DFT results

GGA-PBEsol predicts that the (100) orthorhombic AgK2Se4V surface in Fddd (film 5.9 angstroms in thickness) has a largest atomic spin magnetic moment of 1.790 μ_B.
optB88-vdW gives the (100) surface of CaIrGa3 in I4mm (6.3 Å film) a computed band gap Eg of 0.00 eV.
r²SCAN gives Sb-site P in A15 SbTi3 (on 1 of 8 sublattice sites) a near-Fermi-level density of states (DOS, window half-width ≈ 0.4 eV) of 1.300 states/eV per atom.
TM gives S substituting for N (site 1 of 6) in Sn2GeSi3N8 in Cm (1 in 16) (remark: doubtful: it includes the strain energy of another functional's geometry) a substitution energy E_sub of 2.06 eV.
PET-OMat-S (machine-learned potential) gives orthorhombic CdMgS2 in Pmc2_1 a V/N of 24.6 A^3/atom.
GGA-PBEsol predicts that a neutral Ge vacancy defect (site 4 of 5) in monoclinic Ge5Si in P2_1 (supercell size: 24 atoms, chemical potential limit: Si-rich) has a formation enthalpy of 2.25 eV.
r²SCAN+SOC predicts that the (010) orthorhombic PtSi2 surface in Pnnm (film 12.0 angstroms in thickness) has a specific surface energy of 1.47 J/m^2.
GGA-PBEsol predicts that the (010) monoclinic F6LuRb3 surface in C2/m (film 9.9 angstroms in thickness) has a specific surface energy of 0.29 J/m^2.
GGA-PBEsol gives the (101) tetragonal AlCo2Cu2 surface in I4/mmm (film 8.2 angstroms in thickness) a ⟨dNN⟩ of 2.365 Å, a film thickness measured between the outermost atomic centers of 7.010 Å and a shortest nearest-neighbor distance of 2.221 Å.
r²SCAN predicts that a film, in (110) orientation, of NbPd2 (thickness ≈ 9 Å) has a work function φ of 4.71 eV.
GGA-PBEsol predicts that W-site In in cubic WO2 (tungsten dioxide) in Fm-3m (on 1 of 8 sublattice sites) has a near-Fermi-level density of states (DOS, window half-width ≈ 0.4 eV) of 0.999 states/eV per atom.
r²SCAN+SOC predicts that orthorhombic HgSeTeZn in Pmn2_1 has a V/N of 28.4 A^3/atom.
GGA-PBEsol gives TiVC in I-42d a V/N of 11.8 A^3/atom.
revTPSS gives a neutral Ti vacancy defect in anti-rutile dititanium nitride (supercell size: 24 atoms, chemical potential limit: Ti-rich) (remark: doubtful: it includes the strain energy of another functional's geometry) a formation enthalpy of 4.18 eV.
OFR2 predicts that a neutral H interstitial in Hf4InN3 in P63/mmc (48-atom cell, from the pure elements) (remark: doubtful: it includes the strain energy of another functional's geometry) has a formation enthalpy of 0.11 eV.
rVV10 gives a neutral S interstitial in rhombohedral S8TaZr3 in R-3m (relative to the pure elements, supercell of 24 atoms) a formation enthalpy of 1.00 eV.